Computed values

Formula, Symmetry, System, Functional, Remark, net spin moment [μB/atom]
Ru3Ir2Co, P-3m1, "(10-10) surface, 9.2 Å film", BEEF-vdW, -, 0.33
HfCrP(10-10) surface, "P-62m, no. 189", 11.4 Å thick film, DFT (PBEsol), -, 0.26
VGaO3, "P63/mmc, no. 194", -, hybrid DFT (HSE06), -, 0.40
Fe3Ga2, R-3m, "(11-20) surface, 4.0 Å film", vdW-DF-cx, -, 1.44
VCoAs, -, "(110)-cut slab, roughly 8 angstroms thick, using the ordered phase's crystallographic axes, outermost cobalt atoms replaced by iron", DFT (r2SCAN), doubtful, 0.17
Li2UN2(11-20) surface, "P-3m1, no. 164", 8.6 Å thick film, DFT (PBEsol), -, 0.39
Fe2Co3Pt5(110) surface, "P4/mmm, no. 123", 3.8 Å thick film, DFT (r2SCAN), -, 1.51
CuPbF6(11-20) surface, "R-3, no. 148", 10.8 Å thick film, DFT-LDA, "doubtful: a missing or small moment may come from starting with too little spin, or none", 0.00
YMnVSi2(100) surface, "I-4m2, no. 119", 5.7 Å thick film, DFT (r2SCAN), doubtful, 0.94
Fe8In, C2/m, -, hybrid DFT (HSE06), -, 2.49
Mo2Ru3Ni(11-20) surface, "P-6m2, no. 187", 8.2 Å thick film, DFT (PBEsol), -, 0.05
MoInO4, P21/c, -, DFT (PBEsol), -, 0.07